Formula  Case  Functional  Remark  Result
parallel bilayer of ZrSe2 on GaSe in AbbA AbC stacking  registry given bottom first, anions in caps, strained to a shared lattice constant a  r2SCAN+rVV10  not checked against measurements  energy relative to AbbA BcA stacking 75.42 meV per unit cell; interlayer spacing between the facing atomic planes 3.798 Å; electrostatic potential step (vacuum above minus below) -151.6 mV
parallel bilayer of PtSe2 on GaSe with its upper layer shifted 5/6 of the cell's long diagonal from AbbA AbC stacking  sites lettered from the bottom, anions in capitals, strained to a common lattice, AbbA BcA is at 1/3  r2SCAN+rVV10  not checked against measurements  energy relative to AbbA BcA stacking 48.98 meV per unit cell; interlayer spacing between the facing atomic planes 3.594 Å; electrostatic potential step (vacuum above minus below) -95.6 mV
parallel bilayer of ZrS2 on GaSe in AbbA AbC stacking  registry given bottom first, anions in caps, strained to a shared lattice constant a  r2SCAN+rVV10  not checked against measurements  energy relative to AbbA BcA stacking 69.37 meV per unit cell; interlayer spacing between the facing atomic planes 3.731 Å; electrostatic potential step (vacuum above minus below) -140.8 mV
parallel bilayer of CdI2-type CaCl2 on InSe in AbbA AbC stacking  registry given bottom first, anions in caps, strained to a shared lattice constant a  optB86b-vdW  not checked against measurements; sensitive to the choice of valence shells  energy relative to AbbA BcA stacking 70.21 meV per unit cell; interlayer spacing between the facing atomic planes 3.749 Å
parallel bilayer of SnS2 on GaS in AbbA AbC stacking  registry given bottom first, anions in caps, strained to a shared lattice constant a  HSE06-D3(BJ) on r2SCAN+rVV10 geometries  not checked against measurements; sensitive to the layer spacing, which this method didn't relax  energy relative to AbbA BcA stacking 96.27 meV per unit cell
parallel two-layer stack with GaSe (AbbA sites) below and SnSe₂ (CaB sites) above  registry given bottom first, anions in caps, strained to a shared lattice constant a  HSE06-D3(BJ) on r2SCAN+rVV10 geometries  not checked against measurements; sensitive to the layer spacing, which this method didn't relax  energy relative to AbbA BcA stacking 4.81 meV per unit cell
parallel two-layer stack with GaSe (AbbA sites) below and SnS₂ (CaB sites) above  registry given bottom first, anions in caps, strained to a shared lattice constant a  HSE06-D3(BJ) on r2SCAN+rVV10 geometries  not checked against measurements; sensitive to the layer spacing, which this method didn't relax  energy relative to AbbA BcA stacking 6.15 meV per unit cell
a parallel bilayer of HfSe2 on GaSe midway between AbbA BcA and AbbA CaB stacking  sites lettered from the bottom, anions in capitals, strained to a common lattice  r2SCAN+rVV10  not checked against measurements  energy relative to AbbA BcA stacking 19.28 meV per unit cell; interlayer spacing between the facing atomic planes 3.344 Å; electrostatic potential step (vacuum above minus below) -32.4 mV
parallel bilayer of HfS2 on GaS with its upper layer shifted 5/12 of the cell's long diagonal from AbbA AbC stacking  sites lettered from the bottom, anions in capitals, strained to a common lattice, AbbA BcA is at 1/3  r2SCAN+rVV10  not checked against measurements  energy relative to AbbA BcA stacking 8.81 meV per unit cell; interlayer spacing between the facing atomic planes 3.165 Å; electrostatic potential step (vacuum above minus below) -32.1 mV
a parallel bilayer of CdI2-type PbCl2 on InSe in AbbA AbC stacking  sites lettered from the bottom, anions in capitals, strained to a common lattice  rev-vdW-DF2  not checked against measurements; sensitive to the choice of valence shells  energy relative to AbbA BcA stacking 72.32 meV per unit cell; interlayer spacing between the facing atomic planes 3.704 Å